DFT results

Crystal; Symmetry; Functional; Remark; Average electron effective mass [mₑ]
NaAg2Bi3ZrS8; C2/m, #12; r2SCAN; doubtful; 0.26